{"compound": "slab model of the monoclinic HfO2 (010) surface (P21/c, free-standing, 6 cation layers)", "system": "uncapped, biaxial strain: +1.5%", "method": "r2SCAN+rVV10", "remark": "the same calculation in HSE06 missed its lab check; the k-mesh can miss a band edge", "ionisation energy I from bulk E_v (mean of top and bottom faces) [eV]": 8.20}
{"compound": "freestanding Hf0.5Zr0.5O2 membrane with (001) faces and 6 cation layers, derived from the tetragonal P42/nmc polymorph", "system": "clean slab, Hf and Zr on alternating planes, indexed to a 3.6 × 3.6 × 5.2 Å bulk cell", "method": "one-shot HSE06 on r2SCAN+rVV10 orbitals and geometries", "remark": "this method missed its lab check; the k-mesh can miss a band edge", "ionisation energy I from bulk E_v (mean of top and bottom faces) [eV]": 8.93}
{"compound": "slab model of the monoclinic ZrO2 (111) surface (P21/c, free-standing, 3 cation layers)", "system": "in-plane lattice constants optimized, areas taken before relaxation, unpassivated", "method": "one-shot HSE06 on r2SCAN+rVV10 orbitals and geometries", "remark": "this method missed its lab check; the k-mesh can miss a band edge", "ionisation energy I from bulk E_v (mean of top and bottom faces) [eV]": 7.97}